Computed values

cubic BN(100)/HfO2(010) (Pbca)
functional: r2SCAN+rVV10
work of separation (WoS): 4.90 J m-2
minimum distance across the interface d_min: 1.55 Å
interface dipole barrier: 4.66 eV

ML MoSe2/Sn(101)
functional: r2SCAN+rVV10
rigid work of separation: 0.389 J m-2
monolayer–substrate separation: 3.09 Å
contact work function: 4.36 eV
shift of the vacuum level caused by the 2D overlayer: 0.237 eV

bilayer with ScOBr on top of PtSe2
functional: r2SCAN+rVV10 with HSE06 band edges
remark: this method failed a lab check: barrier for holes
ΔE_v (bottom layer relative to the top layer): 2.27 eV

CaTe(100) covered by LuNbO4(010), lattice match 2
functional: r2SCAN+rVV10 with HSE06 band edges
ΔE_v (film relative to the substrate): -3.73 eV
ΔE_c (film relative to the substrate): -0.555 eV

Cd4TeS3 (No. 215)
functional: DFT (r2SCAN)
total magnetic moment per atom: 0.0 μB per atom

bilayer with ZrS3 on top of MgAl2Se4
functional: r2SCAN+rVV10 with HSE06 band edges
remark: this method failed a lab check: barrier for holes
ΔE_v (bottom layer relative to the top layer): 1.19 eV

SrZnF4(101)/CuInS2(101)
functional: r2SCAN+rVV10
work of separation (WoS): 1.03 J m-2
minimum distance across the interface d_min: 2.13 Å
interface dipole barrier: -0.225 eV

I4/mmm In(101) on Fm-3m YSe(100)
functional: r2SCAN+rVV10
work of separation (WoS): 1.06 J m-2
minimum distance across the interface d_min: 3.18 Å
ΔΦ (film relative to the substrate): 1.19 eV

YPt3(100)/ThSe(100)
functional: r2SCAN+rVV10
work of separation (WoS): 3.82 J m-2
minimum distance across the interface d_min: 2.87 Å
ΔΦ (film relative to the substrate): 2.65 eV

BeSe(111)A covered by Cu2MgSiS4(010)
functional: r2SCAN+rVV10 with HSE06 band edges
ΔE_v (film relative to the substrate): -0.485 eV
ΔE_c (film relative to the substrate): -0.713 eV

IrY on amorphous HfSiO4
functional: r2SCAN with HSE06 band edges
remark: a learned potential made the glass; doubtful
Schottky barrier height for holes: 5.06 eV

IrO2(101)/Ru(0001)
functional: r2SCAN+rVV10
work of separation (WoS): 3.57 J m-2
minimum distance across the interface d_min: 1.94 Å
ΔΦ (film relative to the substrate): 0.184 eV

R-3m PtCoO2(01-12) on P63cm YInO3(11-20)
functional: r2SCAN+rVV10 with HSE06 band edges
remark: this method failed a lab check: a barrier's change between two metals on one substrate
Schottky barrier height for electrons: 1.72 eV
Schottky barrier height for holes: 1.86 eV

P4/nmm Ba2OTe(001) on Fm-3m YN(100), fit 2
functional: r2SCAN+rVV10 with HSE06 band edges
ΔE_v (film relative to the substrate): -0.834 eV
ΔE_c (film relative to the substrate): 0.517 eV

GaP/GaAs on GaAs0.75P0.25(110)
functional: HSE06 with spin–orbit coupling
ΔE_c (second layer relative to the first layer): -0.112 eV
ΔE_v (first layer relative to the second layer): -0.455 eV
calculated band gap of the first layer: 1.94 eV
calculated band gap of the second layer: 1.38 eV

SrAg5(0001)/ThRh3(111)
functional: r2SCAN+rVV10
work of separation (WoS): 2.60 J m-2
minimum distance across the interface d_min: 2.70 Å
ΔΦ (film relative to the substrate): 0.219 eV